DFT results

formula	symmetry	case	theory	remark	result
holes self-trapped as a peroxide in the +2 charge state in amorphous indium gallium oxide (In:Ga atomic ratio 2:1)	-	E_F at the conduction band minimum, pristine-film reference, on atoms within a few Å of an O site with states at the VBM (original first shell: 1 Ga at 1.94 Å, 2 In at 2.14 and 2.14 Å)	r2SCAN meta-GGA	a learned potential made the glass; not checked against measurements, and a related check on crystals missed; one site in one model	formation energy (charge +2) 2.17 eV
molybdenum monocarbide	P6̄m2	neutral C vacancy (V_C), element-rich limits at μ_i = μ_i(pure element) or where a vacancy formation energy reaches zero, other compounds neglected	optB86b-vdW on r²SCAN geometries	not checked against measurements	formation energy (Mo-rich) 1.67 eV; formation energy (C-rich) 2.12 eV
SiH3 adsorbed on Rh(111) precovered with 1.3 acac per nm²	-	1.57 nm² cell, acac: acetylacetonate	rev-vdW-DF2	this method missed its lab check on clean surfaces; a bond is so stretched that an adsorbate may be little more than its pieces; an adsorbed state may be short-lived	formation energy (against SiH4(g) and H2(g)) -2.18 eV
TiCl₂ on N/Ti-terminated TiN(100)	-	-	optB88-vdW//rev-vdW-DF2	the same calculation in rev-vdW-DF2 missed its lab check	formation energy (against Ti(s), HCl(g) and H2(g)) -4.03 eV
F on O's site in amorphous In2O3	-	at an O site originally bonded to In at 2.06 Å, In at 2.13 Å, In at 2.21 Å, In at 2.44 Å, Fermi level at the conduction band minimum, against ½F2 and ½O2	HISS	a learned potential made the glass; not checked against measurements; one site in one model	formation energy (charge +1) -0.90 eV
cyclo[CCHCHCHCH] adsorbed on Si-terminated NiSi2(111)	-	-	optB88-vdW//rev-vdW-DF2	the same calculation in rev-vdW-DF2 missed its lab check	formation energy (against CH4(g) and H2(g)) 5.52 eV
AlHF on Al/Rh-terminated RhAl(110)	-	-	optB88-vdW//rev-vdW-DF2	the same calculation in rev-vdW-DF2 missed its lab check; a bond is so stretched that an adsorbate may be little more than its pieces	formation energy (against Al(s) and HF(g)) -3.26 eV
CH₃CH on Co/Si-terminated CoSi(100)	-	-	r²SCAN+rVV10//rev-vdW-DF2	the same calculation in rev-vdW-DF2 missed its lab check; the slab's lower magnetic state isn't used	formation energy (against CH4(g) and H2(g)) 1.29 eV
Al(CH₃)₂ on Cp-covered NiAl(110) (mixed Al/Ni termination, initially 2.4 Cp ligands per nm²)	-	supercell area of 1.64 nm²	r²SCAN+rVV10//rev-vdW-DF2	the same calculation in rev-vdW-DF2 missed its lab check on clean surfaces; the search may have missed a lower arrangement of the layer	formation energy (against Al(s), CH4(g) and H2(g)) 0.14 eV
an O vacancy holding one H in amorphous In-Ga oxide (In:Ga = 3:1)	-	mean over 3 sites with 1 In + 2 Ga around the site, Fermi level at the conduction band minimum, against ½O2 and ½H2	HSE06 hybrid DFT	a learned potential made the glass; not checked against measurements	formation energy (charge +1) 3.02 eV
substitutional chlorine impurity (Cl_O) in an amorphous oxide of In and Zn in the atomic ratio 1:3	-	site: O, original neighbors: In 2.08 Å, In 2.11 Å, Zn 2.15 Å, In 2.35 Å, Fermi level: CBM, reference states: ½Cl₂ and ½O₂	HSE06 hybrid DFT	a learned potential made the glass; not checked against measurements; one site in one model; in a larger cell the conduction band may take its electrons	formation energy (charge -1) 4.52 eV
EtCp adsorbed on Al/Co-terminated CoAl(110)	-	-	rev-vdW-DF2	this method missed its lab check	formation energy (against CH4(g) and H2(g)) 5.60 eV
SiN(CH₃)₂/W(110)	-	-	optB88-vdW//rev-vdW-DF2	the same calculation in rev-vdW-DF2 missed its lab check	formation energy (against CH4(g), NH3(g), SiH4(g) and H2(g)) -0.39 eV
N on O's site in amorphous In-Ga-Zn oxide (In:Ga:Zn = 2:2:1)	-	at an O site originally bonded to In at 2.05 Å, In at 2.07 Å, In at 2.14 Å, Fermi level at the conduction band minimum, against ½N2 and ½O2	DD-PBE0	a learned potential made the glass; not checked against measurements, and a related check on crystals missed; one site in one model	formation energy (charge +1) 5.61 eV; formation energy (charge -1) 3.53 eV
chlorine-on-oxygen substitutional defect in amorphous indium-gallium-zinc oxide (In:Ga:Zn molar ratio of 2:1:2)	-	O site with Zn–O = 1.98 Å and In–O = 2.08, 2.09 Å before defect formation, E_F = E_CBM, chemical potentials from ½Cl₂ and ½O₂	HISS	a learned potential made the glass; not checked against measurements; one site in one model	formation energy (charge +1) 1.61 eV
TaHF4 adsorbed on Al-terminated Al3Ta(110)	-	-	optB88-vdW//rev-vdW-DF2	the same calculation in rev-vdW-DF2 missed its lab check	formation energy (against Ta(s), HF(g) and H2(g)) -6.65 eV
IrF on the (111) surface of iridium precovered with 3.9 carbon atoms per nm²	-	supercell area of 1.03 nm²	RPBE//rev-vdW-DF2	the same calculation in rev-vdW-DF2 missed its lab check on clean surfaces; the search may have missed a lower arrangement of the layer	formation energy (against Ir(s), HF(g) and H2(g)) 0.60 eV; change in adsorption energy from the clean surface (positive if weaker) -0.10 eV
atomic O adsorbate/tetragonal MoSi₂(112) (Si-terminated)	-	-	optB88-vdW//rev-vdW-DF2	the same calculation in rev-vdW-DF2 missed its lab check	formation energy (against H2O(g) and H2(g)) -1.02 eV
chain-C6 adsorbed on Al/Ir-terminated IrAl(110)	-	chain-C6: a chain of bare carbon atoms	RPBE//rev-vdW-DF2	the same calculation in rev-vdW-DF2 missed its lab check	formation energy (against CH4(g) and H2(g)) 13.06 eV
near-interface O vacancy in Al₂O₃/GaN(0001)	-	1.1 Å from the N-face GaN (0001̄) interface (interface 2) into the amorphous Al₂O₃, bonded to 3 Al, E_F at the GaN VBM, O₂-molecule reservoir	HISS	one site in one model; the defect moves or rebonds away from this site; not converged with the cell's size; not checked against measurements	formation energy (charge -2) 15.17 eV
Si₂/Mo(321)	-	-	r²SCAN+rVV10//rev-vdW-DF2	the same calculation in rev-vdW-DF2 missed its lab check; an adsorbate's atoms are at most weakly bonded to each other	formation energy (against SiH4(g) and H2(g)) -3.65 eV
atomic H adsorbed on Si-terminated C54-TiSi2(111) precovered with 7.3 Cl per nm²	-	supercell area of 1.36 nm²	optB88-vdW//rev-vdW-DF2	the same calculation in rev-vdW-DF2 missed its lab check on clean surfaces; the surface itself rearranges; the layer has a lower arrangement that the search missed; may include a further rebuilding of the surface	formation energy (against H2(g)) -0.41 eV; change in adsorption energy from the clean surface (positive if weaker) -0.16 eV
nitrogen-on-oxygen substitutional defect in amorphous indium-gallium-zinc oxide (In:Ga:Zn molar ratio of 1:1:2)	-	O site, original bond lengths Ga–O 1.92 Å, Zn–O 1.94 and 2.03 Å, In–O 2.20 Å, E_F at the CBM, referenced to ½N₂ and ½O₂	HSE06 (relaxed in HSE06)	a learned potential made the glass; not checked against measurements, and a related check on crystals missed; one site in one model	formation energy (charge +1) 5.90 eV; formation energy (charge 0) 4.93 eV; formation energy (charge -1) 3.84 eV
Ta(HBr)(NH)Br₄* on the N-terminated ε-TaN(101̄1) surface	-	-	r²SCAN+rVV10//rev-vdW-DF2	the same calculation in rev-vdW-DF2 missed its lab check; some starts fell apart, so it may be short-lived	formation energy (against Ta(s), HBr(g), NH3(g) and H2(g)) -7.28 eV
V_O defect in amorphous InGaZnO₄	-	average over 7 sites with 2 Ga + 1 Zn around the O site, E_F at the CBM, relative to ½O₂	HSE06 hybrid DFT	a learned potential made the glass; not checked against measurements	formation energy (charge +2) 3.06 eV
cyclo[CH₂CH₂CHCHCH]/RhSi(011) (MnP type, Si termination, axes b < a < c)	-	-	rev-vdW-DF2	this method missed its lab check	formation energy (against CH4(g) and H2(g)) 4.00 eV
CH₂C(C)C(C)CH/Ru(101̄1)	-	-	rev-vdW-DF2	this method missed its lab check	formation energy (against CH4(g) and H2(g)) 5.43 eV
CH₂C(C)C/Ni(111)	-	-	optB88-vdW//rev-vdW-DF2	the same calculation in rev-vdW-DF2 missed its lab check	formation energy (against CH4(g) and H2(g)) 5.84 eV
cyclo[CH2CH2CHCHCH] adsorbed on Pt(111)	-	-	rev-vdW-DF2	this method missed its lab check	formation energy (against CH4(g) and H2(g)) 3.41 eV
an interstitial O2 molecule in amorphous In-Ga oxide (In:Ga = 1:2)	-	at a site beside a void where it rests at charge 0 as a triplet O2 molecule, with O bonded to no metal, and O bonded to no metal, Fermi level at the conduction band minimum, against O2 gas	r2SCAN meta-GGA	a learned potential made the glass; not checked against measurements, and a related check on crystals missed; without dispersion; one site in one model	formation energy (charge 0) 1.31 eV; formation energy (charge -1) 0.40 eV; formation energy (charge -2) -0.13 eV
nitrogen-on-oxygen substitutional defect in amorphous indium-gallium-zinc oxide (In:Ga:Zn molar ratio of 3:1:2)	-	O site with original O–In bond lengths of 2.10, 2.18, 2.21 and 2.27 Å, E_F at the CBM, referenced to ½N₂ and ½O₂	HSE06 hybrid DFT	a learned potential made the glass; not checked against measurements, and a related check on crystals missed; one site in one model	formation energy (charge -1) 4.05 eV
N₂ molecule at an interstitial site in amorphous InGaZnO with an In:Ga:Zn ratio of 3:1:1	-	next to a void, where at charge 0 it settles as molecular N₂, one N forming a 2.47 Å bond to Zn and the other lacking metal bonds, Fermi level at the bottom of the conduction band, N₂ gas as the reference state	r2SCAN meta-GGA	a learned potential made the glass; not checked against measurements; without dispersion; one site in one model	formation energy (charge 0) 1.20 eV